First-principles data

We ran RPBE on SrCaF4 [P4/mmm] and found that its calculated widest DOS gap near the Fermi level E_F is 7.084 eV and its calculated gap between the highest occupied and lowest unoccupied levels is 7.084 eV.
We ran DFT-PBEsol on a neutral Al vacancy (site 4 of 4) in In2Al4N5P [P3m1] (36-atom cell, from the pure elements) and found that its E_form is 1.59 eV.